Simulation summary

DFT-PBEsol predicts that trigonal RbInMo2O8 (rubidium indium molybdate) (P-3m1, #164) (remark: without LO-TO splitting) has a maximum zone-center phonon frequency (no LO-TO splitting) of 967 cm⁻¹.

DFT-PBEsol predicts that monoclinic CaV2O6 (calcium metavanadate) (C2/m, #12) (-1.5% biaxial strain in the (001) plane) has a strain energy per atom of 1.534 meV/atom and a direction-averaged in-plane stress σ_ip (positive for tension) of -1.149 GPa.

SCAN predicts that InGeTe2 (R-3m) has a cell volume per atom of 28.0 Å3/atom.

PET-OMat-S (machine-learned potential) predicts that CaAg3Si2 (P6/mmm) has an isotropic shear modulus μ (Hill approximation) of 23.98 GPa, a VRH Young's modulus of 64.95 GPa, an elastic stiffness constant C11 of 107.8 GPa, an elastic stiffness constant C12 of 59.77 GPa, an elastic stiffness constant C13 of 45.09 GPa and an elastic stiffness constant C33 of 157.1 GPa.